{"compound": "monoclinic PbBi2Te2Se2", "space_group": "P2/m, No. 10", "system": "uniaxial strain ε = -1.5% along [100]", "method": "r2SCAN+rVV10", "directionally averaged hole effective mass (harmonic mean) [m_0]": 0.203, "ΔE vs. the undeformed cell [meV/atom]": 1.179, "uniaxial stress (+ tensile, − compressive) [GPa]": -0.752}
{"compound": "rhombohedral Lu2S3 (lutetium(III) sulfide)", "space_group": "R-3m, No. 166", "method": "r2SCAN+D3(BJ)", "directionally averaged hole effective mass (harmonic mean) [m_0]": 0.781}
{"compound": "monoclinic ordered In0.1Ga0.1Al0.8As0.4P0.6", "space_group": "Pm, No. 6", "system": "(001) in-plane biaxial strain of -1.5%", "method": "DFT-r2SCAN", "directionally averaged hole effective mass (harmonic mean) [m_0]": 0.341, "ΔE vs. the undeformed cell [meV/atom]": 5.939, "average in-plane normal stress (+ tensile, − compressive) [GPa]": -2.930}
{"compound": "YBrClI", "space_group": "P-1", "method": "DFT (LDA)", "remark": "doubtful", "directionally averaged hole effective mass (harmonic mean) [m_0]": 3.683}